Computed values

| compound | space group | system | method | result |
|---|---|---|---|---|
| Ti5WRu4 | P4/mmm | at 4 GPa | WC | density of states within about 0.2 eV of the Fermi level 0.466 states/eV per atom |
| AlW5 | C2/m | - | r²SCAN+D3(BJ)+SOC | density of states within about 0.2 eV of the Fermi level 0.546 states/eV per atom |
| Zr3PbC | Cmcm | - | TM | density of states within about 0.2 eV of the Fermi level 0.489 states/eV per atom |
| Ta2Si | I4/mcm | - | DFT-r2SCAN | density of states within about 0.2 eV of the Fermi level 0.508 states/eV per atom |
| Fe4TiSi3 | P4/mmm | -1% equibiaxial strain in (001) | TPSS | density of states within about 0.2 eV of the Fermi level 0.202 states/eV per atom |
| MgMoIr2 | P4/mmm | - | DFT (LDA) | density of states within about 0.2 eV of the Fermi level 0.594 states/eV per atom; mean Fermi velocity 5.723 10⁵ m/s |
| TaPd3 | Pmmn | - | HISS | density of states within about 0.2 eV of the Fermi level 0.348 states/eV per atom |
| CoPtNi2Si4 | I4mm | -2.4% equibiaxial strain in (001) | DFT-HSE06 | density of states within about 0.2 eV of the Fermi level 0.184 states/eV per atom; energy relative to the unstrained cell 14.87 meV/atom; mean in-plane stress, positive in tension -8.821 GPa |